DFT results

Formula  Symmetry  System  Functional  Remark  Result
gas-phase reaction Sn(OH)4 → Sn(OH)3 + OH  -  -  r2SCAN-D4//PBE0-D3(BJ)  not checked against measurements  ΔH_diss(298 K) of the bond 350.7 kJ/mol
Ag  Fm-3m  fluorine interstitial  r2SCAN  not checked against measurements  formation energy relative to the most stable F site 0.38 eV
non-crystalline Si3N4 with 4.3 surface NH2 and 4.3 surface NH per square nanometer  -  reaction [C2H2N3]* + Ru(EtCp)2 → EtCp* + [C2H2N3]Ru(EtCp) (Ru(EtCp)2 = bis(ethylcyclopentadienyl)ruthenium) at a full inhibitor layer of 1,2,4-triazole (bound by triazole + NH2* → C2H2N3* + NH3; 3.4 per nm²), less one molecule per cell,, 1.16 nm² cell, gas at 10 Pa  transition-state theory on ωB97M-V//r2SCAN+rVV10  not checked against measurements; from a constrained structure, not a true saddle; its edge-sharing tetrahedra may be unusually reactive; one patch of a glass that a learned potential made; the final products' energy is unknown; the slab has a lower form; with estimated vibrations  log10 of the site-normalized net reaction rate in s⁻¹ at 150 °C, with competing channels neglected -58.0; log10 of the site-normalized net reaction rate in s⁻¹ at 250 °C, with competing channels neglected -46.8; log10 of the site-normalized net reaction rate in s⁻¹ at 350 °C, with competing channels neglected -39.5
sapphire (Al2O3)  -  complex formed by a substitutional silicon impurity at the aluminum site and an aluminum monovacancy, charge +1, spin 3/2, about C3 symmetry, nucleus: Al with 6 O at 1.85 to 1.96 Å, 4.0 Å from the atom with the most spin, mean of 3 alike  HSE06  the ground state is unsure; the isotropic part lacks core polarization  principal ²⁷Al hyperfine coupling of smallest magnitude 0.77 MHz; intermediate-magnitude principal value of the ²⁷Al hyperfine tensor 0.79 MHz; principal ²⁷Al hyperfine coupling of largest magnitude 2.80 MHz
surface reaction NH3_ads + I_ads → NH2_ads + HI_ads on Si-terminated NbSi2(10-12)  -  -  rev-vdW-DF2  -  N-H bond length in the transition state (breaking bond) 1.63 Å; transition-state H–I distance for the bond being formed 1.77 Å; imaginary frequency of the transition state (magnitude, rigid slab) 500 cm⁻¹; q_ads(TS), net Bader charge -0.65 e; E_ZPE(TS) − E_ZPE(IS) -0.20 eV
reaction ScCl3(NH3)(g) → ScCl3(g) + NH3(g)  -  -  PBE0-D3(BJ)//ωB97X-D3(BJ)  not checked against measurements  BDE(0 K) 1.56 eV
C  Fd-3m  substitutional lithium dopant, with the pure elements as reservoirs  HSE06  not checked against measurements  formation energy ΔEf with the Fermi level at the center of the bandgap 8.38 eV; ground-state defect charge for EF − EV = Eg/2 -1 e; energy of formation for net charge +1 with the electron chemical potential at the VBM 7.72 eV; energy of formation for net charge 0 with the electron chemical potential at the VBM 8.64 eV; energy of formation for net charge -1 with the electron chemical potential at the VBM 11.03 eV; energy of formation for net charge -2 with the electron chemical potential at the VBM 14.33 eV
Ga2O3  C2/m  β-gallia-type structure, axes b < c < a, β = 104°, in uniaxial strain normal to (001), lateral lattice held  r2SCAN  past the first instability in r2SCAN  true tensile stress σ at ε = 10.5% 29.2 GPa; true tensile stress σ at ε = 11.2% 29.7 GPa; true tensile stress σ at ε = 11.6% 29.5 GPa; true tensile stress σ at ε = 12% 19.7 GPa
Pca2_1 HfO2 (011) slab in vacuum (16 cation layers)  -  polar axis c, bare, faces named by its polarization as cut  r2SCAN+rVV10  this method missed its lab check; the film left that phase as it relaxed, and what it became depends on the search; the phase may yet survive in DFT; a lower form may have been missed  relative change in interlayer spacing from the bulk value for cation layers 1 and 2 (layer 1 at the positive face of the polarisation) -36.3 %; relative change in interlayer spacing from the bulk value for cation layers 2 and 3 (layer 1 at the positive face of the polarisation) 40.1 %; relative change in interlayer spacing from the bulk value for cation layers 3 and 4 (layer 1 at the positive face of the polarisation) -27.9 %; relative change in interlayer spacing from the bulk value for cation layers 4 and 5 (layer 1 at the positive face of the polarisation) 33.3 %; relative change in interlayer spacing from the bulk value for cation layers 5 and 6 (layer 1 at the positive face of the polarisation) -24.9 %; relative change in interlayer spacing from the bulk value for cation layers 6 and 7 (layer 1 at the positive face of the polarisation) 31.2 %
clean TiN(100) vs. a-SiO2 with 4.1 OH/nm²  -  initial uptake of MoCl5 after the inhibitor thiophene (100 Pa; a layer with a one-molecule gap in each cell wherever it stays), precursor at 10 Pa  transition-state theory on optB88-vdW//r2SCAN+rVV10 (no better than guessing on published processes)  r2SCAN+rVV10 missed its lab check on sticking probabilities; first steps on ideal surfaces, not a film's selectivity; one patch of a glass that a learned potential made; the slab has a lower form; this approach missed its lab check on selectivity; uptake on SiO2 may be too low; uptake on TiN(100) is rough  log₁₀ of the uptake selectivity ratio, TiN(100) over SiO2, at 250 °C 0.0; log₁₀ of the uptake selectivity ratio, TiN(100) over SiO2, at 400 °C 0.4; log₁₀ of the uptake selectivity ratio, TiN(100) over SiO2, at 550 °C 1.0
trigonal Te  P3_121  substitutional carbon dopant  r2SCAN+rVV10 with HSE06 band edges  an unsure finite-size correction; a charge may not be stable; spin-orbit coupling matters here, and is left out; this method missed its lab check  acceptor ionization energy (0/-1) 0.24 eV; acceptor level (0/-1) below Ec 0.37 eV; double acceptor level (-1/-2) above Ev 0.36 eV; double acceptor level (-1/-2) below Ec 0.25 eV
Hf(NEt2)4 adsorbed on bare TiN(100)  -  coverage 0.56 per nm², intact  r2SCAN+rVV10  -  distortion energy of the surface on adsorption 0.47 eV; ΔE_def of the adsorbate 1.97 eV; interaction energy of adsorbate and substrate frozen in their adsorbed geometries -4.19 eV; E_ads,nl (nonlocal dispersion part of the adsorption energy) -1.60 eV